With r²SCAN+U, we obtain for CoLiP<sub>2</sub>O<sub>7</sub> [P1] a V/N of 10 A^3/atom.
Calculations on ordered YBr<sub>0.5</sub>Cl<sub>2.5</sub> [P2<sub>1</sub>/m] with r²SCAN+rVV10 yield a net magnetization of 0.0 μB/atom.